With DFT-r2SCAN, we obtain for BeCe3CrS7 [P6_3, No. 173] a net magnetization of 0.13 T.

Calculations on CoPt2Sc3 [Cmmm, No. 65] with DFT-r2SCAN yield a net magnetization of 0.12 T and a spin polarisation at the Fermi level of 34 %.

Calculations on C12H10Cl2CuN2O5 [P-1, No. 2] with r²SCAN+rVV10 yield a net magnetization of 0.036 T.

Calculations on CePaTe4 [Imm2, No. 44] with r²SCAN+rVV10 yield a net magnetization of 0.12 T and a spin polarisation at the Fermi level of 31 %.